Computed values

According to r2SCAN, AlO4Ta (I41/a) has an average QTAIM charge of Al of 2.58 e, an average QTAIM charge of Ta of 3.07 e and an average QTAIM charge of O of -1.41 e.